Calculated properties

According to r2SCAN+rVV10, a rearranged form of bare monoclinic HfO2(001), after adsorbing 2.8 HBr per nm² (1.05 nm² cell) has a mean atoms-in-molecules (AIM) charge by Bader partitioning for added Br with Hf coordination number 2 of -0.65 e and a mean Br-Hf bond distance for added Br coordinated to 2 Hf of 2.785 Å.